Calculated properties

BEEF-vdW on rescaled rev-vdW-DF2 geometries gives a layer of atomic F on the Mo/Si-terminated tetragonal MoSi2(110) surface (9.3 F atoms/nm²) (remark: the same calculation in rev-vdW-DF2 missed its lab check on pure metals; metastable, as a structure with a displaced host atom lies lower) a mean adsorption energy per F atom (F taken from gaseous HF minus ½ H2, negative if exothermic) of -0.76 eV.
BEEF-vdW on rescaled rev-vdW-DF2 geometries gives a layer of atomic F on the Si-terminated C49-TiSi2(021) surface (axes a < c < b, 9.8 F atoms/nm²) (remark: the same calculation in rev-vdW-DF2 missed its lab check on pure metals; the real surface would probably be partly covered by its own adatoms) a mean adsorption energy per F atom (F taken from gaseous HF minus ½ H2, negative if exothermic) of -1.29 eV.